Calculated properties

BEEF-vdW run on Zr2TaIr in Cmmm finished: volume = 19.3 Å3/atom
HSE06 run on Sn2V2CGe3 in Pmm2 (remark: doubtful: the cell isn't fully relaxed) finished: volume = 21.1 Å3/atom
PBEsol run on PtSe in P42/mmc finished: volume = 21.3 Å3/atom
PBEsol run on Nb3Cu2 in I4/mmm, at 4 GPa finished: volume = 15.0 Å3/atom
PBEsol run on Mn2FeOsSi8 in I4/mmm finished: volume = 13.0 Å3/atom
SOGGA run on ScAgIn in Amm2 finished: volume = 20.0 Å3/atom
PBEsol run on ZrNi5 in Cmmm, +1.6% uniaxial strain along [010] finished: volume = 11.9 Å3/atom
PBEsol run on Zn6S5Se in C222 finished: volume = 19.7 Å3/atom
r2SCAN+rVV10 run on ScGaAl2N4 in P-42m, +1% biaxial strain in the (001) plane finished: volume = 11.7 Å3/atom
HSE06 run on RbKSe6 in C2/m finished: volume = 34.6 Å3/atom
r2SCAN run on Al3N2P in Imm2, ε_biax = +0.8% in the (001) plane finished: volume = 13.2 Å3/atom
r2SCAN+rVV10 run on GaSb3STe5 in R3m, at 1 GPa finished: volume = 28.9 Å3/atom